Calculated properties

formula	symmetry	case	functional	remark	work function [eV]	measured
TaNbFe4Al2	R-3m	(11-20) surface, 4.2 Å film	optB88-vdW	doubtful	4.38	-
monoclinic HfZr5N6	C2/m	(010) face, 14.5 Å thick film	DFT-PBE	-	2.94	-
tetragonal Co2NiSi6	I4/mmm	(100) face, 5.6 Å thick film	DFT (LDA)	doubtful: the cells may differ in a second way, such as a distortion that only some of them made, so their differences needn't come from the stated change	4.97	-
HfZrN	Cmmm	(100) surface, 15.0 Å film	AM05	-	2.94	-
PdNiGe2	Pmn21	(100) surface, 5.3 Å film	DFT-PBEsol	-	4.44	-
B27 titanium monosilicide	-	(100) face, 9.8 Å thick film	DFT-PBE	-	3.00	-
orthorhombic VNbS4	Cmmm	(010) face, 16.6 Å thick film	DFT-PBEsol	-	5.44	-
In3AuSn	Cm	(010) surface, 3.5 Å film	WC	-	3.93	-
rhombohedral GeBi2Se4	R3m	isolated sheet, 1 monolayer	DFT (LDA)	doubtful	6.00	-
trigonal TiSSe	P3m1	isolated sheet, 3 layers thick	PBE+D3(BJ)	doubtful	5.40	-
β1-PdZn	-	(101) face, 4.4 Å thick film	DFT-PBE	-	4.54	-
Ag3As	P63/mmc	(0001) surface, 4.8 Å film	RPBE	-	4.24	-
Bi2InSbTe6	-	point defect P(Te) (site 2 of 6) in a sheet, 1/12 substitution	DFT-PBEsol	doubtful	5.07	-
AsSbSTe2	-	point defect S(As) (q = 0) in a sheet, in-plane strain εxx = εyy = +1.5%, 35 atoms per cell	DFT-PBEsol	doubtful	5.59	-
TiPdGe	P-62m	(10-10) surface, 18.9 Å film	DFT-r2SCAN	-	4.41	-
ScCd3	P63/mmc	(0001) surface, 7.4 Å film	optB88-vdW	-	3.70	-
antifluorite diberyllium boride	-	(111) face, 13.2 Å thick film	DFT-PBEsol	-	4.48	-
monoclinic Ti3Sn2Sb2	C2/m	(100) face, 13.1 Å thick film	DFT-PBE	-	3.91	-
Ni3In2Bi2	C2/m	(001) surface, 5.2 Å film	DFT-PBE	-	4.11	-
MoReS4	Pmmn	sheet, 1 layer	PBE+D3(BJ)	-	4.49	-
ThPb	-	slab model of the (11-20) surface, roughly 9 Å in thickness, outermost Pb sites occupied by Sn	DFT-PBEsol	-	3.33	-
tetragonal InAg3	I4/mmm	(100) face, 4.2 Å thick film	DFT-PBE	-	4.17	-
orthorhombic WMoSi4	Cmme	(110) face, 5.9 Å thick film	DFT-r2SCAN	-	4.91	-
monoclinic HfMoAs4	Cm	(010) face, 5.0 Å thick film	optB88-vdW	-	4.39	-
MnNiSeTe	P3m1	(11-20) surface, 3.9 Å film	DFT-PBEsol	doubtful	4.73	-
NiAuCu2In2	P3m1	(11-20) surface, 4.4 Å film	DFT-PBEsol	-	4.43	-
rock-salt zirconium(IV) carbide	-	(110) face, 5.0 Å thick film	DFT-PBE	-	3.45	ZrC (Fm-3m): work function 3.8 eV
Pt2Se3Te	-	point defect Te(Pt) (q = 0) (next to 6 Se) in a sheet, 24 atoms/cell	DFT-PBEsol	doubtful	5.08	-
MgSi	P-1	(010) surface, 17.3 Å film	RPBE	-	3.11	-
orthorhombic MgSn	Pmmn	(100) face, 5.3 Å thick film	DFT (LDA)	-	3.69	-
3R-silver indium oxide	-	(10-10) face, 5.8 Å thick film	DFT-PBE	-	5.59	-
HfTa2C3	-	slab model of the (001) surface, slab thickness ca. 10 Å, Miller indices {110} in the underlying cubic lattice, Al substitution at the outermost Ta positions	DFT-PBE	-	5.11	-